| Crystal | System | Method | Remark | Result |
|---|---|---|---|---|
| reaction Cu(cyclo[CCHCHCHCH])* → Cu* + cyclo[CCHCHCHCH]* on Al-terminated θ-CuAl2(001) | - | harmonic transition-state theory on optB88-vdW//rev-vdW-DF2 | the same calculation in rev-vdW-DF2 missed its lab check on barriers; the surface itself rearranges; the saddle has no imaginary mode on a rigid slab | log10 of the reverse rate constant in s⁻¹ at 300 °C, per site at unit coverages 10.6 |
| bond scission of adsorbed CH₂NH₂ that gives CH₂* and NH₂* on Si-terminated WSi₂(112) with the tetragonal crystal structure | - | harmonic transition-state theory on optB88-vdW//rev-vdW-DF2 | the same calculation in rev-vdW-DF2 missed its lab check on barriers; the surface itself rearranges | log10 of the reverse rate constant in s⁻¹ at 300 °C, per site at unit coverages -4.0 |
| the reaction H2* + Br* → HBr* + H* on Si-terminated hexagonal MoSi2(10-11) | - | harmonic transition-state theory on optB88-vdW//rev-vdW-DF2 | the same calculation in rev-vdW-DF2 missed its lab check on barriers; DFT didn't follow the whole path | log10 of the reverse rate constant in s⁻¹ at 300 °C, per site at unit coverages 8.4 |
| dissociation of adsorbed MoO₂ into adsorbed MoO and O on Si-precovered Mo(321) (16.2 Si atoms per nm²) | 1.11 nm² of surface per periodic cell | harmonic transition-state theory on rev-vdW-DF2 | this method missed its lab check on clean surfaces' barriers; the barrier may be far too high, as the path may not begin at the reactant's lowest pose; the saddle has no imaginary mode on a rigid slab | log10 of the reverse rate constant in s⁻¹ at 300 °C, per site at unit coverages -0.1 |
| Si₂H₆(ads) → 2 SiH₃(ads) on Rh(111) with 4.0 preadsorbed Cl atoms per nm² | 1.01 nm² of surface per periodic cell | harmonic transition-state theory on RPBE//rev-vdW-DF2 | an adsorbed state may be short-lived; the path may rise further; only an estimate, as no saddle converged; further bonds break past the saddle | log10 of the reverse rate constant in s⁻¹ at 300 °C, per site at unit coverages -10.8 |
| the reaction SiI* → I* + Si* on Si-terminated C54-TiSi2(111) | - | harmonic transition-state theory on RPBE//rev-vdW-DF2 | the surface itself rearranges; the saddle is mainly another motion than the bond's breaking | log10 of the reverse rate constant in s⁻¹ at 300 °C, per site at unit coverages 7.3 |
| *AlH₃Br + *TiBr₃ → *TiHBr₃ + *AlH₂Br on Al-terminated Al₃Ti(110) | - | harmonic transition-state theory on RPBE//rev-vdW-DF2 | no saddle was found on the path | log10 of the reverse rate constant in s⁻¹ at 300 °C, per site at unit coverages 7.3 |
| elementary step RuO(CH₂CHCHCH₂)* + * → Ru(CH₂CHCHCH₂)* + O* on Ru(101̄5) | - | harmonic transition-state theory on optB88-vdW//rev-vdW-DF2 | the same calculation in rev-vdW-DF2 missed its lab check on barriers | log10 of the reverse rate constant in s⁻¹ at 300 °C, per site at unit coverages 6.1 |
| the reaction PtCl2(CO)2* → PtCl2(CO)* + CO* on Si-terminated PtSi(011) (axes b < a < c) | - | harmonic transition-state theory on r²SCAN+rVV10//rev-vdW-DF2 | the same calculation in rev-vdW-DF2 missed its lab check on barriers; it probably has a faster way to split; only an estimate, as no saddle converged | log10 of the reverse rate constant in s⁻¹ at 300 °C, per site at unit coverages 6.5; base-10 logarithm of the reactive sticking coefficient at 300 °C 0.0 |
| iodine transfer from adsorbed Ta(NH)I₃ to the N-terminated ε-TaN(101̄1) surface to form adsorbed Ta(NH)I₂ | - | harmonic transition-state theory on optB88-vdW//rev-vdW-DF2 | the same calculation in rev-vdW-DF2 missed its lab check on barriers; an earlier saddle may be higher; a reactant or product has no intact minimum | log10 of the reverse rate constant in s⁻¹ at 300 °C, per site at unit coverages 5.6 |
| elementary step SiHN(CH₃)₂* + * → SiN(CH₃)₂* + H* on W(110) | - | harmonic transition-state theory on rev-vdW-DF2 | this method missed its lab check on barriers | log10 of the reverse rate constant in s⁻¹ at 300 °C, per site at unit coverages 7.6 |
| reaction SiH2SiH2* → 2 SiH2* on Co/Si-terminated CoSi(100) precovered with 12.8 Si per nm² | 1.17 nm² of surface per periodic cell | harmonic transition-state theory on rev-vdW-DF2 | this method missed its lab check on clean surfaces' barriers | log10 of the reverse rate constant in s⁻¹ at 300 °C, per site at unit coverages 4.7 |
| MoO(HCl)NCl_ads → MoONCl_ads + HCl_ads on Mo₂N(001) (β phase, Mo/N surface termination) | - | harmonic transition-state theory on RPBE//rev-vdW-DF2 | - | log10 of the reverse rate constant in s⁻¹ at 300 °C, per site at unit coverages 7.3 |
| the reaction H2* → 2 H* on Al/Rh-terminated RhAl(110) | - | harmonic transition-state theory on RPBE//rev-vdW-DF2 | it probably has a faster way to split | log10 of the reverse rate constant in s⁻¹ at 300 °C, per site at unit coverages 9.3; base-10 logarithm of the reactive sticking coefficient at 300 °C 0.0 |
| reaction of adsorbed Al(CH₃)₃ with adsorbed Ti(CH₃)Cl₃ to give adsorbed Al(CH₃)₃Cl and adsorbed Ti(CH₃)Cl₂ on Al-terminated γ-TiAl(110) | - | harmonic transition-state theory on r²SCAN+rVV10//rev-vdW-DF2 | the same calculation in rev-vdW-DF2 missed its lab check on barriers; the energy of spin polarization is rev-vdW-DF2's; close to its periodic image, so may depend on the cell's size; only an estimate, as no saddle converged; the slab's lower magnetic state isn't used; further bonds break past the saddle | log10 of the reverse rate constant in s⁻¹ at 300 °C, per site at unit coverages 7.0 |
| CNH₂* dissociation into NH₂* and C* on the Al/Sc-terminated Al₃Sc(111) surface | - | harmonic transition-state theory on RPBE//rev-vdW-DF2 | an adsorbed atom has sunk below the surface | log10 of the reverse rate constant in s⁻¹ at 300 °C, per site at unit coverages -6.8 |
| cleavage of fluorine from surface-bound SiClF₂, with SiClF and F both staying adsorbed, on TaSi₂(101̄2) terminated by silicon | - | harmonic transition-state theory on rev-vdW-DF2 | this method missed its lab check on barriers; a lower minimum than the products' lies just after the saddle | log10 of the reverse rate constant in s⁻¹ at 300 °C, per site at unit coverages 13.1 |
| cleavage of hydrogen from surface-bound MoO(OH)Cl₂, with MoO₂Cl₂ and H both staying adsorbed, on Mo₅Si₃(110) terminated by silicon | - | harmonic transition-state theory on r²SCAN+rVV10//rev-vdW-DF2 | the same calculation in rev-vdW-DF2 missed its lab check on barriers; a lower path, on which other bonds change too, may exist; the barrier may be far too high, as the path may not begin at the reactant's lowest pose | log10 of the reverse rate constant in s⁻¹ at 300 °C, per site at unit coverages 2.4 |
| reaction Al(iPr-amd)Cl2* → Al(iPr-amd)Cl* + Cl* on Al/Ni-terminated NiAl(110) | iPr-amd: N,N'-diisopropylacetamidinate | harmonic transition-state theory on RPBE//rev-vdW-DF2 | - | log10 of the reverse rate constant in s⁻¹ at 300 °C, per site at unit coverages 7.4; base-10 logarithm of the reactive sticking coefficient at 300 °C -15.8 |
| NbSi₂(101̄2) surface reaction of H₂O* with O* to yield 2 OH* (terminating layer Si) | - | harmonic transition-state theory on optB88-vdW//rev-vdW-DF2 | the same calculation in rev-vdW-DF2 missed its lab check on barriers | log10 of the reverse rate constant in s⁻¹ at 300 °C, per site at unit coverages 7.1 |
| the reaction NO* → N* + O* on Si-terminated CoSi2(111) | - | harmonic transition-state theory on RPBE//rev-vdW-DF2 | the surface itself rearranges | log10 of the reverse rate constant in s⁻¹ at 300 °C, per site at unit coverages -1.1 |
| H₂(a) → 2 H(a) over Ir(111) predosed with F to 7.8 atoms/nm² | 1.03 nm² of surface per periodic cell | harmonic transition-state theory on optB88-vdW//rev-vdW-DF2 | the same calculation in rev-vdW-DF2 missed its lab check on clean surfaces' barriers | log10 of the reverse rate constant in s⁻¹ at 300 °C, per site at unit coverages 11.2; log10(reaction probability per collision from the gas) at 300 °C, site blocking by the layer ignored 0.0 |
| the reaction BCl3* → BCl2* + Cl* on Cu(111) | - | harmonic transition-state theory on RPBE//rev-vdW-DF2 | - | log10 of the reverse rate constant in s⁻¹ at 300 °C, per site at unit coverages 7.9; base-10 logarithm of the reactive sticking coefficient at 300 °C -11.5 |
| formation of CH₄* and Al* from Al(CH₃)* and H* on the Al-terminated Al₃Ta (110) facet | - | harmonic transition-state theory on optB88-vdW//rev-vdW-DF2 | the same calculation in rev-vdW-DF2 missed its lab check on barriers | log10 of the reverse rate constant in s⁻¹ at 300 °C, per site at unit coverages -5.8 |